Calculated properties

crystal, symmetry, functional, density of states within about 0.2 eV of the Fermi level [states/eV per atom]
TaSe2, P42/mnm, DFT (LDA), 0.511